## Ir2Co (I4/mmm), (001) surface, 10.9 Å film
DFT-PBEsol results
work function: 5.62 eV

## Cr3N2, slab model of the (0001) surface, thickness ≈ 7 Å, P substituted for the outermost N
hybrid DFT (HSE06) results
work function: 5.47 eV

## In2ZnSc, slab model of the (001) surface, ~7 Å thick ({0001} of the parent hexagonal lattice)
DFT-PBEsol results
work function: 3.98 eV

## VWO4 (Pmn21), (010) face, 9.4-Å-thick slab
MVS results
work function: 5.56 eV

## Ti3Zr2C2N3 (C2/m), (100) surface, 9.0 Å film
vdW-DF-cx results
work function: 3.53 eV

## Nb4Au (C2/m), (001) surface, 10.8 Å film
hybrid DFT (HSE06) results
work function: 3.65 eV

## Sc3Ru2Ga (P4/mmm), (110) surface, 9.1 Å film
DFT-PBEsol results
work function: 4.06 eV

## AgPtY (Cmcm), (010) face, 19.0-Å-thick slab
BEEF-vdW results
work function: 2.88 eV

## Pt4Mo (I4/m), (100) face, 15.5-Å-thick slab
r2SCAN+SOC results
work function: 5.24 eV

## HfPdCu (I4mm), (110) surface, 7.1 Å film
BEEF-vdW results
work function: 4.39 eV

## VPtGa (I4mm), (110) surface, 5.9 Å film
hybrid DFT (HSE06) results
work function: 4.34 eV

## Al3AgY4 (P4/mmm), (110) face, 12.6-Å-thick slab
DFT-PBEsol results
work function: 3.53 eV

## InTi8 (I4/mmm), (001) face, 5.9-Å-thick slab
DFT (r2SCAN) results
work function: 3.79 eV

## Y8ZnAl2 (C2/m), (100) surface, 8.8 Å film
HISS results
work function: 3.26 eV

## K5AuP2 (R-3m), (11-20) surface, 8.3 Å film
DFT-PBEsol results
work function: 2.55 eV

## CoPdNi2 (P3m1), (11-20) surface, 7.7 Å film
DFT (r2SCAN) results
work function: 4.43 eV

## ordered Hf0.2Ti0.8C (I4/m), (001) face, 8.7-Å-thick slab
DFT-PBEsol results
remark: doubtful
work function: 4.33 eV

## Zn2PdHf (F-43m), (110) face, 8.9-Å-thick slab
DFT (LDA) results
work function: 4.58 eV

## Ba3Al2Sn2, (100) film, about 11 Å thick, with Cd for the outermost Al
hybrid DFT (HSE06) results
work function: 3.19 eV

## ScRuIn (I4mm), (110) surface, 11.8 Å film
DFT (r2SCAN) results
work function: 4.16 eV

## ordered Hf2.5Ti0.5Rh2 (P4/mmm), (101) face, 9.6-Å-thick slab
DFT-PBEsol results
work function: 4.22 eV

## Ag2Pd6Pt (C2/m), (100) face, 12.4-Å-thick slab
DFT (r2SCAN) results
work function: 4.71 eV

## MoV10 (C2/m), (001) face, 5.6-Å-thick slab
hybrid DFT (HSE06) results
work function: 3.70 eV

## ZrSeHI (R3m), two-dimensional (2D) nanosheet, 3-layer slab
HLE16 results
remark: doubtful
work function: 4.25 eV